Relaxed structures from a DFT study of interstitial H near the interface of amorphous Al2O3 on monolayer WSe2

They can include metastable forms and reference structures, such as a clean host or a free molecule. Learned potentials proposed many of the starting structures, and made any amorphous part.

A periodic cell (Al64H9O100Se32W16, net moment 1 μB), relaxed in r2SCAN+rVV10:
221
Lattice="13.1978 0 0 0 11.4296 0 0 0 19.3007" pbc="T T T"
Se 3.95 1.069 1.528
Se 7.263 1.079 1.528
Se 2.297 3.916 1.542
Se 5.602 3.915 1.538
Se 0.644 6.776 1.533
Se 3.954 6.757 1.505
Se 7.264 6.769 1.52
Se 2.297 9.64 1.524
Se 5.603 9.645 1.498
Se 8.912 9.643 1.522
Se 12.203 9.649 1.532
Se 0.673 1.054 1.57
Se 10.561 1.072 1.56
Se 8.901 3.934 1.559
Se 12.197 3.95 1.594
Se 10.55 6.8 1.56
W 2.323 0.114 3.214
W 5.607 0.117 3.188
W 8.899 0.111 3.204
W 12.209 0.108 3.223
W 0.665 2.969 3.234
W 3.95 2.965 3.213
W 7.253 2.975 3.216
W 10.546 2.979 3.233
W 2.306 5.828 3.198
W 5.608 5.829 3.196
W 8.901 5.831 3.222
W 12.198 5.85 3.233
W 0.648 8.677 3.198
W 3.963 8.665 3.165
W 7.243 8.686 3.172
W 10.561 8.705 3.215
Se 2.329 9.609 4.842
Se 5.593 9.633 4.838
Se 0.668 1.059 4.886
Se 3.97 1.06 4.883
Se 7.248 1.063 4.875
Se 10.547 1.058 4.884
Se 2.312 3.931 4.894
Se 5.6 3.929 4.879
Se 8.89 3.926 4.901
Se 12.203 3.934 4.906
Se 0.662 6.779 4.877
Se 3.958 6.778 4.857
Se 7.243 6.798 4.869
Se 10.545 6.803 4.895
Se 8.876 9.629 4.851
Se 12.212 9.64 4.888
H 1.5 8.252 7.276
H 1.73 11.22 7.263
H 9.6 6.266 7.507
O 12.357 0.532 7.691
H 7.457 8.37 7.796
O 6.994 9.228 7.772
O 9.74 10.198 7.786
O 1.512 10.476 7.844
O 1.448 2.099 7.906
O 9.507 5.412 7.934
O 1.406 7.636 8.014
Al 10.649 0.326 8.108
O 6.911 6.088 8.128
O 6.607 0.327 8.227
O 9.124 1.081 8.185
O 4.278 7.454 8.158
O 11.728 3.222 8.323
O 7.118 3.339 8.298
O 12.087 5.98 8.327
O 4.318 1.868 8.401
O 12.182 8.922 8.351
Al 8.037 10.788 8.366
Al 13.008 2.116 8.458
O 4.443 4.667 8.519
Al 5.37 8.876 8.551
O 4.243 10.225 8.637
Al 13.027 10.523 8.645
Al 5.421 3.226 8.707
Al 12.936 7.353 8.743
Al 10.974 4.716 8.843
Al 7.986 4.921 8.813
Al 5.411 6.235 8.909
Al 5.083 0.342 8.991
Al 2.648 1.941 9.101
Al 8.33 2.302 9.092
Al 2.786 7.282 9.091
Al 10.603 9.359 9.079
Al 2.483 10.209 9.431
O 9.37 3.669 9.524
O 11.38 10.955 9.666
O 2.328 5.771 9.827
O 6.009 7.967 9.883
O 9.775 8.138 9.918
O 2.732 0.414 10.049
O 0.76 10.011 10.066
O 8.315 10.404 10.092
O 13.182 1.65 10.215
Al 3.632 4.543 10.189
O 2.939 8.606 10.283
O 2.491 3.126 10.43
O 5.313 3.309 10.519
O 0.182 7.35 10.483
O 7.767 1.666 10.589
O 7.62 4.957 10.649
O 4.934 5.85 10.648
O 5.126 0.561 10.732
O 10.669 5.463 10.657
Al 1.042 5.887 11.112
Al 11.972 0.666 11.166
Al 8.54 8.927 11.183
O 0.081 4.375 11.261
Al 9.255 4.386 11.251
Al 10.702 7.193 11.325
Al 8.599 0.203 11.443
Al 0.032 9.121 11.426
Al 6.209 1.734 11.527
Al 0.917 2.698 11.537
O 10.261 0.935 11.608
Al 6.038 4.668 11.596
Al 5.784 7.605 11.556
Al 3.553 0.528 11.703
O 11.522 8.755 11.718
O 9.096 7.413 12.041
Al 3.023 8.572 12.089
O 6.911 8.886 12.13
O 10.461 3.427 12.164
Al 11.755 4.659 12.188
O 12.641 10.762 12.26
O 9.23 10.087 12.365
O 7.087 0.406 12.524
O 2.066 6.137 12.463
O 3.627 10.286 12.471
O 1.866 0.949 12.553
O 12.574 1.785 12.628
O 6.63 3.206 12.629
O 1.336 8.792 12.617
O 6.475 6.271 12.651
O 11.687 6.4 12.687
O 4.43 7.705 12.695
O 4.296 1.81 12.821
O 4.55 4.666 12.998
O 1.8 3.401 13.087
O 8.76 5.024 13.123
Al 10.882 9.936 13.067
Al 10.598 1.863 13.216
Al 8.125 6.661 13.207
Al 0.311 0.445 13.505
Al 2.648 5.041 13.714
O 8.753 2.122 13.768
O 12.239 4.208 13.834
Al 5.056 6.319 13.845
Al 7.119 9.481 13.809
Al 2.74 1.9 13.913
Al 5.211 3.113 13.909
Al 7.968 3.684 13.899
O 10.834 0.032 14.035
Al 7.531 0.907 14.132
Al 3.923 10.329 14.223
Al 11.836 7.008 14.323
Al 0.504 3.514 14.411
O 7.825 7.9 14.433
O 10.993 8.628 14.393
Al 1.205 8.918 14.368
O 5.54 9.869 14.731
O 0.493 10.501 14.738
O 7.933 10.752 14.735
O 6.556 4.233 14.835
O 3.596 6.113 14.795
O 3.293 0.416 14.915
O 6.145 1.716 14.905
O 0.911 1.809 14.864
O 2.896 9.036 14.917
O 10.993 2.254 14.989
O 3.665 3.157 14.958
O 0.233 7.585 15.003
O 1.419 4.882 15.056
Al 11.211 3.997 15.312
O 11.092 5.865 15.466
O 5.865 6.707 15.573
Al 10.6 0.576 15.722
O 9.399 4.104 15.896
Al 10.578 8.89 16.142
Al 7.595 7.54 16.195
O 12.81 3.578 16.256
O 8.886 1.131 16.354
Al 4.268 6.379 16.386
Al 6.556 4.723 16.522
O 9.896 10.418 16.524
Al 8.172 10.802 16.509
O 12.192 0.455 16.561
Al 0.194 1.808 16.649
O 9.449 7.622 16.562
Al 5.639 9.905 16.615
Al 0.186 10.533 16.572
Al 3.138 0.502 16.695
Al 6.041 1.665 16.681
Al 3.606 3.449 16.728
Al 0.895 4.822 16.738
Al 9.683 5.845 16.69
Al 0.242 7.771 16.837
Al 3.087 8.836 16.775
H 4.904 8.427 16.858
O 12.16 9.02 16.924
O 7.264 9.163 16.851
Al 8.879 2.758 16.97
O 4.806 4.752 17.034
O 7.813 5.881 16.969
O 1.353 9.181 17.046
O 6.525 0.032 17.085
O 1.431 0.525 17.128
O 3.925 10.423 17.13
O 4.299 1.84 17.173
O 7.085 3.057 17.215
O 3.058 7.176 17.301
O 2.031 3.651 17.401
O 0.192 6.196 17.516
H 11.495 5.665 18.102
O 10.11 2.803 18.227
O 10.565 5.383 18.157
H 11.648 2.322 18.313
O 12.657 2.166 18.397
H 10.344 3.764 18.358
H 13.005 2.976 18.796

A periodic cell (Al64H9O100Se32W16, net moment 1 μB), relaxed in r2SCAN+rVV10:
221
Lattice="13.1978 0 0 0 11.4296 0 0 0 19.3007" pbc="T T T"
Se 3.837 6.634 1.537
Se 7.15 6.636 1.536
Se 5.486 9.515 1.531
Se 0.554 0.918 1.621
Se 3.836 0.943 1.554
Se 7.149 0.95 1.557
Se 10.461 0.918 1.55
Se 2.167 3.791 1.57
Se 5.489 3.785 1.559
Se 8.795 3.813 1.602
Se 0.54 6.665 1.561
Se 10.44 6.69 1.612
Se 2.178 9.512 1.55
Se 8.793 9.529 1.565
Se 12.085 9.523 1.578
Se 12.039 3.842 1.669
W 8.81 0.013 3.234
W 3.831 2.844 3.231
W 7.138 2.849 3.239
W 2.189 5.7 3.224
W 5.498 5.699 3.215
W 3.84 8.546 3.193
W 7.116 8.535 3.197
W 0.544 8.553 3.236
W 2.218 11.405 3.241
W 5.486 11.416 3.213
W 0.541 2.848 3.265
W 10.394 2.774 3.266
W 8.781 5.731 3.253
W 12.109 5.779 3.278
W 10.439 8.58 3.255
W 12.087 11.408 3.262
Se 0.566 0.937 4.905
Se 3.859 0.942 4.901
Se 7.12 0.939 4.898
Se 10.44 0.892 4.95
Se 2.193 3.804 4.913
Se 5.483 3.8 4.899
Se 8.768 3.814 4.923
Se 12.062 3.816 4.915
Se 3.846 6.649 4.871
Se 0.581 6.667 4.924
Se 7.119 6.665 4.9
Se 10.423 6.69 4.931
Se 2.219 9.487 4.883
Se 5.475 9.501 4.86
Se 8.741 9.506 4.866
Se 12.099 9.508 4.925
H 1.303 7.57 6.986
H 1.533 11.353 7.182
Al 10.514 0.387 7.392
H 9.562 6.284 7.435
H 7.472 8.48 7.75
O 9.718 10.228 7.739
O 12.224 0.572 7.752
O 1.387 10.641 7.822
O 1.351 2.144 7.928
O 6.987 9.318 7.85
O 9.468 5.489 7.968
O 1.294 7.69 7.954
O 9.118 1.111 8.085
O 4.227 7.451 8.094
O 6.833 6.106 8.2
O 11.709 3.317 8.337
O 7.144 3.371 8.255
O 6.637 0.419 8.362
O 4.288 1.9 8.369
O 12.048 6.053 8.388
O 12.126 8.99 8.388
Al 8.064 10.87 8.382
Al 12.909 2.146 8.481
O 4.413 4.657 8.544
Al 5.312 8.894 8.46
O 4.23 10.285 8.544
Al 5.44 3.228 8.646
Al 12.935 10.591 8.702
Al 10.943 4.785 8.838
Al 7.957 4.953 8.799
Al 12.872 7.438 8.775
Al 5.327 6.265 8.95
Al 5.052 0.383 8.98
Al 2.608 1.979 9.043
Al 8.368 2.331 9.026
Al 2.699 7.351 8.955
Al 10.577 9.538 9.123
Al 2.428 10.316 9.269
O 9.368 3.713 9.527
O 2.263 5.851 9.756
O 5.859 7.961 9.849
O 11.483 10.894 9.867
O 2.753 0.467 10.009
O 9.853 8.224 9.974
Al 3.483 4.575 10.102
O 2.873 8.72 10.088
O 0.775 10.084 10.076
O 8.502 10.459 10.115
O 13.139 1.714 10.258
O 2.468 3.135 10.422
O 5.495 3.196 10.448
O 0.197 7.407 10.53
O 7.894 1.681 10.572
O 7.613 4.982 10.649
O 5.148 0.574 10.735
O 10.662 5.502 10.704
O 4.759 5.749 10.712
Al 1.1 5.938 11.135
Al 11.971 0.65 11.168
Al 9.257 4.417 11.244
Al 8.652 8.966 11.175
O 0.118 4.454 11.337
Al 8.673 0.27 11.445
Al 6.307 1.744 11.418
Al 10.691 7.226 11.371
Al 13.185 9.189 11.401
Al 6.055 4.586 11.511
Al 5.856 7.885 11.545
Al 0.869 2.722 11.556
Al 3.557 0.643 11.655
O 10.299 0.922 11.741
O 11.511 8.779 11.849
Al 2.967 8.923 11.833
O 6.994 9.055 12.05
O 9.04 7.428 12.05
O 10.459 3.473 12.21
Al 11.754 4.71 12.217
O 4.29 7.935 12.335
O 12.659 10.787 12.328
O 2.4 5.891 12.378
O 3.652 10.435 12.429
O 7.17 0.423 12.528
O 6.285 6.398 12.527
O 1.361 8.798 12.548
O 1.858 0.935 12.568
O 6.68 3.17 12.623
O 9.176 10.067 12.561
O 12.596 1.834 12.69
Al 4.265 6.205 12.692
O 11.684 6.439 12.725
O 4.513 4.415 12.769
O 4.274 1.786 12.874
O 1.769 3.348 13.118
O 8.682 5.087 13.096
Al 7.953 6.685 13.155
Al 10.941 9.989 13.154
Al 10.652 1.919 13.273
Al 0.312 0.47 13.537
Al 7.531 9.659 13.652
O 8.793 2.187 13.846
Al 5.238 3.095 13.85
Al 2.753 4.742 13.83
Al 2.727 1.842 13.938
Al 7.966 3.729 13.881
O 12.268 4.274 13.871
O 10.925 0.074 14.128
Al 7.557 0.991 14.131
Al 4.02 10.374 14.159
Al 11.849 7.071 14.341
Al 1.25 8.956 14.3
O 7.807 7.965 14.415
Al 0.493 3.506 14.458
O 3.862 6.089 14.46
O 11.022 8.683 14.467
O 5.654 9.931 14.651
O 6.574 4.307 14.823
O 2.959 9.073 14.827
O 0.562 10.523 14.754
O 8.008 10.891 14.833
O 1.002 1.821 14.929
O 6.174 1.785 14.919
O 3.656 3.243 14.905
O 3.385 0.408 14.955
O 11.047 2.323 15.029
O 0.284 7.63 14.968
H 5.721 7.821 15.031
O 1.504 4.89 15.084
Al 11.258 4.062 15.368
O 11.142 5.939 15.509
Al 10.738 0.663 15.807
O 5.781 7.451 15.928
O 9.458 4.177 15.962
Al 4.349 6.361 16.096
Al 7.718 7.716 16.238
Al 10.662 8.959 16.21
O 12.868 3.614 16.26
Al 5.869 10.113 16.446
O 9.043 1.211 16.484
Al 6.676 4.665 16.53
O 12.347 0.543 16.613
O 9.504 7.711 16.61
Al 3.067 8.863 16.64
O 10.021 10.495 16.588
Al 0.276 10.578 16.595
Al 8.328 10.951 16.606
Al 3.296 0.435 16.73
Al 6.133 1.765 16.699
Al 3.658 3.451 16.706
Al 9.71 5.918 16.685
Al 0.409 1.87 16.761
Al 0.942 4.816 16.762
O 7.787 5.993 16.812
Al 0.289 7.801 16.814
O 4.878 4.798 16.861
O 12.248 9.065 16.95
O 7.371 9.318 16.908
O 1.419 9.195 17.028
O 4.155 10.254 17.014
O 6.636 0.167 17.089
O 4.383 1.859 17.141
Al 9.032 2.831 17.068
O 3.31 7.252 17.09
O 1.601 0.483 17.165
O 7.199 3.104 17.256
O 2.052 3.545 17.336
O 0.356 6.244 17.497
O 10.512 5.467 18.178
O 10.311 2.879 18.252
H 11.399 5.831 18.29
O 12.855 2.24 18.443
H 11.849 2.41 18.387
H 10.485 3.841 18.436
H 0.026 2.917 19.028

A periodic cell (Al64H9O100Se32W16, net moment 1 μB), relaxed in r2SCAN+rVV10:
221
Lattice="13.1978 0 0 0 11.4296 0 0 0 19.3007" pbc="T T T"
Se 5.722 9.415 1.54
Se 0.771 0.839 1.625
Se 7.384 0.847 1.585
Se 10.682 0.83 1.607
Se 4.069 0.853 1.564
Se 2.4 3.694 1.594
Se 5.721 3.684 1.586
Se 9.008 3.695 1.643
Se 4.075 6.525 1.558
Se 7.391 6.535 1.553
Se 0.797 6.566 1.554
Se 2.403 9.415 1.564
Se 9.035 9.419 1.582
Se 12.321 9.426 1.607
Se 12.273 3.756 1.709
Se 10.685 6.561 1.683
W 2.417 5.609 3.249
W 5.743 5.604 3.237
W 4.072 8.446 3.198
W 7.361 8.438 3.212
W 2.445 11.323 3.245
W 5.714 11.318 3.225
W 4.06 2.746 3.252
W 7.357 2.739 3.277
W 10.615 2.69 3.313
W 0.778 2.751 3.289
W 8.979 5.596 3.29
W 12.412 5.697 3.313
W 0.78 8.433 3.254
W 10.671 8.481 3.279
W 9.03 11.32 3.266
W 12.322 11.318 3.291
Se 0.801 0.84 4.925
Se 4.087 0.84 4.915
Se 7.347 0.819 4.923
Se 2.429 3.707 4.936
Se 5.701 3.704 4.926
Se 12.305 3.722 4.942
Se 4.087 6.557 4.887
Se 7.351 6.577 4.928
Se 10.661 6.57 4.945
Se 2.453 9.396 4.884
Se 5.699 9.399 4.858
Se 8.98 9.39 4.897
Se 12.338 9.41 4.941
Se 10.656 0.803 4.984
Se 8.985 3.696 4.965
Se 0.848 6.583 4.982
H 1.458 7.489 7.051
H 1.765 11.066 7.063
H 9.573 6.267 7.365
H 7.473 8.646 7.565
O 12.4 0.607 7.678
O 9.725 10.287 7.747
O 6.975 9.457 7.76
O 1.522 10.552 7.843
Al 10.658 0.429 7.913
O 1.421 2.283 7.945
O 9.475 5.483 7.913
O 1.364 7.628 8.014
O 6.872 6.155 8.12
O 9.13 1.152 8.177
O 4.246 7.55 8.16
O 11.657 3.24 8.342
O 7.05 3.433 8.263
Al 8.06 10.941 8.336
O 6.67 0.574 8.39
O 4.278 1.947 8.413
Al 12.986 2.195 8.445
O 12.066 6.011 8.368
O 12.166 8.985 8.356
O 4.369 4.758 8.524
Al 5.361 8.971 8.495
Al 5.358 3.322 8.645
O 4.27 10.343 8.635
Al 13.032 10.583 8.59
Al 12.898 7.406 8.722
Al 10.924 4.754 8.793
Al 7.956 4.982 8.76
Al 5.363 6.305 8.849
Al 5.081 0.456 9.015
Al 8.216 2.333 9.014
Al 10.594 9.476 9.034
Al 2.614 2.03 9.108
Al 2.749 7.363 9.084
Al 2.474 10.319 9.376
O 9.295 3.709 9.459
O 11.372 11.048 9.627
O 6.031 8.095 9.834
O 2.343 5.882 9.925
O 9.766 8.232 9.863
O 0.739 10.117 10.048
O 2.71 0.501 10.069
O 8.343 10.504 10.089
O 13.151 1.749 10.235
Al 3.616 4.621 10.215
O 2.907 8.726 10.238
O 2.468 3.208 10.462
O 5.29 3.399 10.492
O 0.146 7.441 10.478
O 7.769 1.809 10.617
O 7.609 5.024 10.634
O 10.616 5.498 10.641
O 4.96 5.957 10.618
O 5.098 0.656 10.766
Al 8.487 8.942 11.028
Al 11.936 0.715 11.117
Al 0.996 5.98 11.136
Al 9.222 4.382 11.171
O 0.026 4.467 11.262
Al 10.65 7.245 11.272
Al 8.553 0.325 11.392
Al 13.181 9.189 11.364
Al 6.192 1.835 11.507
Al 0.866 2.82 11.49
Al 6.048 4.747 11.528
Al 5.753 7.678 11.482
O 10.226 0.914 11.643
Al 3.517 0.614 11.719
O 11.461 8.822 11.703
O 9.015 7.443 11.94
Al 2.986 8.747 12.021
O 10.415 3.45 12.122
O 6.906 8.927 12.069
Al 11.68 4.721 12.165
O 12.58 10.814 12.261
O 7.091 0.473 12.515
O 1.934 6.186 12.55
O 9.115 10.047 12.451
O 3.635 10.376 12.509
O 1.844 0.94 12.614
O 6.558 3.299 12.634
O 6.406 6.341 12.639
O 4.341 7.782 12.584
O 1.3 8.888 12.571
O 12.514 1.831 12.654
O 11.6 6.465 12.668
O 4.23 1.891 12.851
O 4.424 4.737 12.93
Al 10.886 10.005 13.045
O 1.716 3.424 13.08
O 8.723 5.082 13.137
Al 10.56 1.916 13.205
Al 8.082 6.701 13.15
Al 0.274 0.496 13.495
Al 7.693 9.585 13.518
Al 4.86 6.389 13.642
Al 2.535 5.047 13.729
O 8.691 2.209 13.759
O 12.149 4.28 13.832
Al 2.673 1.943 13.941
Al 5.127 3.205 13.875
Al 7.9 3.769 13.905
O 10.741 0.071 14.041
Al 7.481 0.994 14.136
Al 11.755 7.056 14.301
Al 1.103 8.971 14.309
Al 3.854 10.392 14.27
Al 0.403 3.531 14.391
O 7.963 7.996 14.383
O 10.931 8.691 14.382
O 0.413 10.546 14.74
O 6.462 4.371 14.83
O 3.532 6.143 14.798
O 7.784 10.814 14.768
O 6.113 1.825 14.918
O 0.876 1.858 14.889
O 3.608 3.253 14.943
O 2.762 9.121 14.937
O 3.284 0.49 14.979
O 10.925 2.317 14.978
O 0.143 7.65 14.978
O 5.324 9.787 14.979
O 1.331 4.89 15.053
H 5.471 8.222 15.092
Al 11.147 4.054 15.325
O 5.686 7.235 15.281
O 11.02 5.935 15.481
Al 10.572 0.65 15.717
O 9.31 4.167 15.895
Al 7.675 7.744 16.148
Al 10.548 8.973 16.13
O 8.834 1.197 16.307
O 12.73 3.615 16.265
Al 4.319 6.493 16.298
O 12.159 0.524 16.55
O 9.835 10.484 16.502
Al 8.139 10.912 16.53
Al 6.587 4.681 16.551
Al 9.58 5.912 16.646
O 9.431 7.717 16.617
Al 0.132 10.593 16.583
Al 6.02 1.774 16.694
Al 0.187 1.861 16.688
Al 3.585 3.55 16.705
Al 0.828 4.819 16.738
O 7.646 6.054 16.736
Al 5.632 10.135 16.684
Al 3.133 0.592 16.757
Al 0.135 7.827 16.817
Al 2.948 9.048 16.764
O 4.827 4.892 16.946
O 12.102 9.1 16.914
O 7.149 9.243 16.912
Al 8.902 2.795 16.987
O 6.527 0.172 17.134
O 1.417 0.532 17.121
O 1.267 9.197 17.102
O 4.292 1.95 17.174
O 7.099 3.114 17.245
O 3.935 10.477 17.205
O 3.831 7.723 17.33
O 2.006 3.67 17.361
O 0.421 6.301 17.476
O 10.187 2.743 18.156
O 10.194 5.329 18.155
O 12.724 2.144 18.421
H 11.718 2.292 18.37
H 10.33 3.692 18.408
H 10.479 5.94 18.844
H 13.069 2.832 19.012

A periodic cell (Al64H9O100Se32W16, charge -1), relaxed in r2SCAN+rVV10:
221
Lattice="13.1978 0 0 0 11.4296 0 0 0 19.3007" pbc="T T T"
Se 0.774 1.196 1.542
Se 4.051 1.211 1.499
Se 7.364 1.215 1.495
Se 10.661 1.203 1.54
Se 2.399 4.054 1.51
Se 5.707 4.054 1.504
Se 9.002 4.071 1.535
Se 0.748 6.919 1.514
Se 4.059 6.901 1.478
Se 7.366 6.905 1.49
Se 10.655 6.932 1.525
Se 2.4 9.783 1.49
Se 5.707 9.782 1.47
Se 9.013 9.781 1.494
Se 12.301 9.789 1.509
Se 12.298 4.084 1.563
W 4.063 8.814 3.135
W 7.348 8.82 3.142
W 12.314 0.25 3.197
W 2.421 0.251 3.179
W 5.708 0.255 3.154
W 8.997 0.251 3.174
W 0.766 3.11 3.203
W 4.054 3.111 3.178
W 7.353 3.108 3.182
W 10.647 3.11 3.203
W 2.418 5.96 3.164
W 5.71 5.965 3.163
W 9.005 5.974 3.189
W 12.296 5.981 3.202
W 0.756 8.833 3.167
W 10.655 8.832 3.183
Se 4.071 1.202 4.842
Se 7.345 1.199 4.842
Se 5.703 4.067 4.845
Se 0.772 6.926 4.823
Se 4.064 6.921 4.819
Se 7.344 6.933 4.834
Se 2.431 9.759 4.813
Se 5.697 9.774 4.805
Se 8.975 9.768 4.817
Se 0.771 1.198 4.859
Se 10.646 1.192 4.859
Se 2.416 4.067 4.859
Se 8.99 4.062 4.861
Se 12.303 4.067 4.873
Se 10.646 6.936 4.865
Se 12.309 9.775 4.853
H 1.424 7.461 7.033
H 1.877 10.8 7.158
H 9.585 6.187 7.442
O 12.375 0.464 7.707
H 7.451 8.317 7.772
O 6.981 9.171 7.79
O 9.733 10.153 7.805
O 1.429 2.124 7.936
O 9.484 5.363 7.924
O 1.554 10.344 7.941
O 1.357 7.462 8.002
Al 10.656 0.28 8.109
O 6.885 6.046 8.123
O 6.588 0.275 8.234
O 9.124 1.034 8.189
O 4.264 7.378 8.167
O 11.683 3.138 8.346
O 7.111 3.291 8.287
O 12.057 5.902 8.347
O 4.3 1.791 8.405
O 12.17 8.865 8.382
Al 8.026 10.743 8.362
Al 12.996 2.064 8.467
O 4.435 4.591 8.499
Al 5.369 8.792 8.571
Al 13.056 10.452 8.645
Al 5.412 3.147 8.679
Al 12.897 7.282 8.749
O 4.248 10.127 8.746
Al 10.933 4.645 8.838
Al 7.963 4.882 8.797
Al 5.39 6.161 8.919
Al 5.07 0.273 9.018
Al 2.626 1.853 9.104
Al 8.328 2.263 9.079
Al 2.755 7.157 9.053
Al 10.596 9.324 9.099
O 9.348 3.641 9.527
Al 2.492 10.09 9.547
O 11.369 10.916 9.681
O 2.31 5.645 9.826
O 5.997 7.89 9.91
O 9.744 8.11 9.928
O 2.722 0.343 10.068
O 0.74 9.963 10.112
O 8.274 10.377 10.098
O 13.165 1.604 10.232
Al 3.636 4.432 10.166
O 2.849 8.399 10.327
O 2.492 3.037 10.451
O 5.308 3.268 10.503
O 0.159 7.278 10.485
O 7.761 1.65 10.584
O 7.593 4.931 10.636
O 4.876 5.778 10.643
O 5.124 0.559 10.742
O 10.636 5.433 10.671
Al 1.003 5.8 11.054
Al 11.939 0.632 11.164
Al 8.506 8.911 11.189
O 0.062 4.321 11.28
Al 9.214 4.357 11.256
Al 10.665 7.167 11.329
Al 8.571 0.18 11.441
Al 6.208 1.731 11.517
Al 0.926 2.614 11.549
Al 13.19 9.105 11.458
O 10.231 0.91 11.606
Al 6.021 4.647 11.582
Al 5.731 7.63 11.591
Al 3.553 0.488 11.714
O 11.488 8.728 11.721
O 9.064 7.405 12.056
Al 2.774 7.944 12.107
O 6.871 8.886 12.148
O 10.423 3.403 12.165
Al 11.715 4.635 12.177
O 12.598 10.736 12.287
O 2.096 6.212 12.399
O 9.207 10.071 12.358
O 7.068 0.403 12.523
O 1.794 0.996 12.535
O 3.589 10.311 12.457
O 12.512 1.758 12.642
O 6.602 3.203 12.633
O 6.441 6.254 12.639
O 11.663 6.381 12.689
O 4.39 7.646 12.74
O 1.261 8.72 12.656
O 4.247 1.817 12.827
O 4.497 4.65 12.998
O 1.776 3.434 13.079
O 8.725 5.014 13.116
Al 10.846 9.927 13.07
Al 10.563 1.841 13.212
Al 8.087 6.646 13.205
Al 0.266 0.448 13.516
Al 2.656 5 13.719
O 8.718 2.114 13.761
O 12.197 4.19 13.821
Al 7.04 9.46 13.834
Al 2.71 1.881 13.913
Al 5.179 3.091 13.894
Al 5.06 6.265 13.872
O 10.778 0.017 14.046
Al 7.97 3.691 13.963
Al 7.503 0.898 14.131
Al 3.854 10.276 14.162
Al 11.79 7.005 14.322
Al 0.47 3.524 14.403
O 7.758 7.873 14.439
O 10.944 8.62 14.396
Al 1.15 8.933 14.394
O 5.47 9.832 14.743
O 7.873 10.731 14.733
O 6.497 4.253 14.823
O 3.567 6.1 14.788
O 0.444 10.513 14.753
O 3.244 0.386 14.904
O 6.113 1.717 14.899
O 0.882 1.823 14.86
O 2.833 9.015 14.943
O 10.943 2.245 14.991
O 3.619 3.164 14.95
O 1.371 4.918 15.024
O 0.176 7.59 15.021
Al 11.161 3.985 15.289
O 11.022 5.847 15.438
O 5.819 6.682 15.607
Al 10.55 0.575 15.728
O 9.29 4.087 15.802
Al 10.527 8.894 16.144
O 12.766 3.591 16.228
Al 7.546 7.531 16.206
O 8.813 1.124 16.324
Al 4.201 6.382 16.396
Al 6.487 4.736 16.517
O 9.838 10.42 16.531
Al 8.109 10.793 16.508
O 12.146 0.472 16.563
O 9.399 7.62 16.552
Al 5.572 9.891 16.618
Al 0.135 10.548 16.592
Al 3.09 0.481 16.679
Al 5.986 1.656 16.673
Al 0.163 1.828 16.654
Al 3.553 3.437 16.724
Al 0.843 4.838 16.716
Al 9.624 5.841 16.661
Al 3.02 8.83 16.788
Al 8.806 2.755 16.932
Al 0.186 7.779 16.856
H 4.839 8.4 16.886
O 12.103 9.029 16.928
O 7.202 9.152 16.851
O 4.738 4.749 17.037
O 7.772 5.868 16.965
O 6.463 0.022 17.074
O 1.386 0.528 17.122
O 1.291 9.191 17.069
O 3.87 10.408 17.146
O 4.244 1.828 17.154
O 7.021 3.059 17.194
O 2.955 7.157 17.278
O 1.962 3.635 17.356
O 0.118 6.192 17.503
O 10.512 5.356 18.105
H 11.442 5.642 18.066
O 10.06 2.802 18.151
H 11.599 2.324 18.285
H 10.292 3.76 18.31
O 12.607 2.187 18.38
H 12.932 2.984 18.825
